DFT results

## Ta4Mo (0001) surface in R-3m, film thickness 14.1 Å
r2SCAN results
near-Fermi-level density of states (DOS, window half-width ≈ 0.2 eV): 1.188 states/eV per atom

## Rh3Cu5 in Cmmm
LDA results
calculated band-gap energy: 0.00 eV

## CaBi2O6 in P-31m
SCAN results
formation energy per atom: -1.45 eV/atom

## Sn4SeS3Te4 in Cm
r2SCAN results
remark: doubtful: it includes the strain energy of another functional's geometry
excess enthalpy over a mechanical mixture of P21/m SnSTe and P21/m SnSeTe: 0.513 meV/atom